Simulation summary

Mn2CoPt9 (space group #123) by r2SCAN => N_3d(E_F) of Mn in states/(eV·Mn atom) 0.20, N_3d(E_F) of Co in states/(eV·Co atom) 0.61, N_5d(E_F) of Pt in states/(eV·Pt atom) 0.80
SrF (strontium monofluoride) (space group #129) by r2SCAN+rVV10 => N_4d(E_F) of Sr in states/(eV·Sr atom) 0.31, N_2p(E_F) of F in states/(eV·F atom) 0.011
VCrFeGa (space group F-43m) by r2SCAN => N_3d(E_F) of V in states/(eV·V atom) 0.62, N_3d(E_F) of Cr in states/(eV·Cr atom) 0.62, N_3d(E_F) of Fe in states/(eV·Fe atom) 0.95, N_4s(E_F) of Ga in states/(eV·Ga atom) 0.040, N_4p(E_F) of Ga in states/(eV·Ga atom) 0.28
SrY3 (space group #187) by r2SCAN => N_4d(E_F) of Sr in states/(eV·Sr atom) 0.48, N_4d(E_F) of Y in states/(eV·Y atom) 0.78
Ba2Au (space group #12) by r2SCAN+rVV10 => N_5d(E_F) of Ba in states/(eV·Ba atom) 0.88, N_5d(E_F) of Au in states/(eV·Au atom) 0.026
Sc3MnCo2 (space group #123) by r2SCAN => N_3d(E_F) of Sc in states/(eV·Sc atom) 0.38, N_3d(E_F) of Mn in states/(eV·Mn atom) 0.26, N_3d(E_F) of Co in states/(eV·Co atom) 0.17
ZrTi2Cu (space group #71) by r2SCAN => N_4d(E_F) of Zr in states/(eV·Zr atom) 1.05, N_3d(E_F) of Ti in states/(eV·Ti atom) 0.96, N_3d(E_F) of Cu in states/(eV·Cu atom) 0.17
Na2CrPuS4 (space group #10) by r2SCAN => N_3d(E_F) of Cr in states/(eV·Cr atom) 0.12, N_6d(E_F) of Pu in states/(eV·Pu atom) 0.005, N_5f(E_F) of Pu in states/(eV·Pu atom) 0.14, N_3p(E_F) of S in states/(eV·S atom) 0.032